Calculated properties

- triclinic Si2GeSn in P1, point defect Sb_Sn (next to 4 Si), 1 in every 8 substituted: PBEsol substitution energy 0.2 eV
- tetragonal ScAg2GaS4 in I-4, point defect Pb_Ga, 1 in every 5 substituted: LDA (remark: doubtful: it includes the strain energy of another functional's geometry) substitution energy 1.8 eV
- MgRhZn in I4mm, Cd substituting for Mg, 1 in 9: HSE06 (remark: doubtful: it includes the strain energy of another functional's geometry) substitution energy 0.5 eV
- monoclinic In3PAs2 in P2_1, point defect Mg_In (site 2 of 3), 1 in every 12 substituted: r2SCAN+D3(BJ)-ATM+SOC (remark: doubtful: it includes the strain energy of another functional's geometry) substitution energy 0.1 eV
- rhombohedral Zr2FeAl3 in R-3m, point defect Sc_Zr, 1 in every 8 substituted: r²SCAN substitution energy 0.1 eV
- orthorhombic Zr3GeN in Cmcm, point defect Sc_Zr (14-fold site), 1 in every 18 substituted: mBEEF (remark: doubtful: it includes the strain energy of another functional's geometry) substitution energy 0.2 eV
- TlSe-type InGaTe2, point defect Se_Ga, 1 in every 8 substituted: MS0 (remark: doubtful: it includes the strain energy of another functional's geometry) substitution energy 2.2 eV
- tetragonal Pd3AgS4 in P4_2/m, point defect B_S, 1 in every 16 substituted: r2SCAN+D3(BJ)+SOC (remark: doubtful: it includes the strain energy of another functional's geometry) substitution energy 2.7 eV